Computed values

| crystal | case | method | remark | stable charge state across the a-In3GaZn2O8 band gap [e] |
|---|---|---|---|---|
| O vacancy near the amorphous Al2O3/amorphous In3GaZn2O8 interface | a-In3GaZn2O8 side, 6.8 Å from interface 1, local coordination 1 Ga + 1 In + 2 Zn | r²SCAN | one site in one model; shallow levels aren't counted; includes a wider rearrangement of the stack; a lower structure may be missing | 2 |